DFT results

## the reaction 5 Nb(CH3)3Cl2(g) + 3/2 Si2Cl6(g) + 17 H2(g) → Nb5Si3(s) + 15 CH4(g) + 19 HCl(g)
optB88-vdW//rev-vdW-DF2 results
remark: this method missed its lab check, putting depositions too far uphill
reaction energy (electronic): -2.98 eV
thermodynamic driving force as ΔG of reaction at 200 °C, each gas at 1 bar: -7.59 eV
thermodynamic driving force as ΔG of reaction at 300 °C, each gas at 1 bar: -8.79 eV
thermodynamic driving force as ΔG of reaction at 400 °C, each gas at 1 bar: -9.92 eV

## scandium trialuminide (Al₃Sc) (Pm-3m), magnesium on the scandium site (Mg_Sc)
PBEsol results
remark: not checked against measurements
ΔEf relative to the most stable Mg site (Al-rich limit set by E_f = 0 for a native defect): 0.00 eV
ΔEf relative to the most stable Mg site (Sc-rich limit set by E_f = 0 for a native defect): 2.53 eV
formation energy above that of the most favorable Mg site, for chemical potentials at the middle of their allowed range: 0.85 eV

## the aqueous cleavage of the B-O bond of [B(OH)F2-OSiH3]⁻ (a cluster model of borosilicate glass) by HF with H3O⁺, 3 further explicit waters, etchant at 1 mol/L, its parts already together, dissociative path
ωB97M-V/SMD//B3LYP-D4 results
remark: this method missed its lab check
electronic energy of the entrance-channel complex relative to the separated-reactant asymptote: -72.3 kJ mol⁻¹
electronic energy of the first transition state relative to the separated reactants (B-O breaks and 2 H transfers): -22.5 kJ/mol
electronic energy of the intermediate relative to the separated reactants (with the bond broken and nothing in its place): -21.1 kJ/mol
electronic energy of the product complex relative to the isolated reactants: -86.4 kJ mol⁻¹

## molybdenum (Mo) (Im-3m), hafnium diffusing by the vacancy mechanism, replacing molybdenum, with a molybdenum-site vacancy as its partner
PBEsol on r2SCAN geometries results
remark: not checked against measurements
barrier to long-range 3D migration: 1.31 eV
E_saddle,max (solute hops) − E_min (solute–vacancy pair): 0.89 eV
vacancy–solute binding energy, positive for attraction: 0.07 eV

## Fe_i (intralayer) in free-standing monolayer 2H-MoTe₂
HSE06 results
remark: the spin is unsure; may be a broken-symmetry spin state; such sites, shapes and spins missed their lab check
N_↑ − N_↓ (q = -2): 4 μB

## gas-phase reaction CoCl2(NCMe) → CoCl2 + MeCN, NCMe: acetonitrile
ωB97M-V//PBE0-D3(BJ) results
remark: this method missed its lab check
bond dissociation enthalpy, ΔH_298: 75.1 kJ mol⁻¹
ΔG (298 K, 1 bar): 45 kJ mol⁻¹
ΔG (500 K, 1 bar): 22 kJ mol⁻¹
ΔG (700 K, 1 bar): -2 kJ mol⁻¹

## (010) 180° domain wall in orthorhombic Pca21 HfO₂, with the tetragonal pattern reversed and the polar layers in register, which is locally Pbca, strained across the polar axis by 0% along a and +3% along b
r2SCAN+rVV10 results
mean bond length dav of Hf away from the domain wall: 2.157 Å
mean bond length of Hf at the wall: 2.155 Å
mean Hf bond length at the transition state for domain-wall motion: 2.147 Å

## bare Cu(111), ordered monolayer of the phosphonic acid C10H6F17O3P (R-PO(OH)2 → RPO3* + H2, R = 1H,1H,2H,2H-perfluorodecyl), 3.64 molecules per nm², 2 per cell
rev-vdW-DF2 results
remark: this kind of calculation missed its lab check
SAM thickness (uncoated surface's top atom to molecules' top atom, H atoms excluded): 15.3 Å

## gas-phase dissociation Ta(allyl)Cl4 → Ta(allyl)Cl3 + Cl
B2GP-PLYP-D3(BJ)//ωB97X-D3(BJ) results
remark: not checked against measurements
bond dissociation energy D_0: 3.43 eV

## an O vacancy in amorphous In-Zn oxide (In:Zn = 1:2), Fermi level at the conduction band minimum, against ½O2
DD-PBE0 results
remark: a learned potential made the glass; not checked against measurements
standard deviation among samples of the formation energy at the energetically most favorable site, charge +2: 0.28 eV
standard deviation among samples of the formation energy at the energetically most favorable site, charge 0: 0.25 eV

## SnNi₂Lu₆ (Immm), r²SCAN geometry, a < b < c setting
LAK results
Fermi velocity averaged over the Fermi surface: 2.06 ×10⁵ m/s

## 4H-carborundum (P6₃mc), fluorine on the carbon site (F_C), 4H structure, h site of the C sublattice, defect charge +3, 1 × 10^20 defects per cm³, scattering by free carriers omitted
HSE06 (partly with r2SCAN force constants) + T-matrix and Boltzmann transport results
remark: the same calculation in r2SCAN missed its lab check on dopants that give free carriers; the defect's scattering is probably a little low; rough, as a distortion around the defect is nearly unstable
in-plane (⊥ c) lattice thermal conductivity at 300 K: 202 W/m-K
κph(300 K) along c: 172 W/m-K

## oxidative addition reaction Co(CH₂CHCH₂)(CO)₂ + SiH₄ → CoH(CH₂CHCH₂)(SiH₃)(CO)₂ in the gas phase
r2SCAN-D4//ωB97X-D3(BJ) results
remark: the same calculation in ωB97M-V missed its lab check on activation energies; part of the path wasn't followed, so the barrier may be higher
ΔH‡(298 K) from separated reactants on the singlet surface: -28.5 kJ mol⁻¹

## one excess H2O in molecular or dissociated (2 OH) form in a-InGaZnO₄ with its density lowered to 4.75 g/cm³, at a site beside a void where it rests at charge 0 as two hydroxyls, with O bonded to Zn at 2.08 Å, In at 2.22 Å, Zn at 2.23 Å, and O bonded to Zn at 2.01 Å, In at 2.36 Å, In at 2.37 Å, Fermi level at the conduction band minimum, against water vapour
DD-PBE0 results
remark: a learned potential made the glass; not checked against measurements, and a related check on crystals missed; without dispersion; one site in one model
E_form, charge state 0: -1.49 eV

## amorphous Si₃N₄ bearing 4.3 NH₂ groups and 4.3 NH groups per square nanometer, C atom (bonded to 3 H and Al; one of 3 alike) of intact adsorbed AlMe3, surface coverage 0.86 nm⁻²
PBEsol ΔSCF on r2SCAN+rVV10 geometries results
remark: its lab check passed, but had no case like this; one small patch, and a learned potential made the glass; the surface is metastable, as it has a lower form
C 1s binding energy (referenced to the vacuum level of the adsorbate-free surface, calibrated to one measured line): 287.07 eV

## surface step Al(CH₃)₂* + TiBr₄* → Al(CH₃)₂Br* + TiBr₃* on the aluminum-terminated (110) face of Al₃Ti
harmonic transition-state theory on rev-vdW-DF2 results
remark: this method missed its lab check on barriers; the program warned about an electronic state; further bonds break past the saddle
log10(kf/s⁻¹) at 200 °C, per site at unit coverages: 8.6
log10(kf/s⁻¹) at 300 °C, per site at unit coverages: 9.2
log10(kf/s⁻¹) at 400 °C, per site at unit coverages: 9.6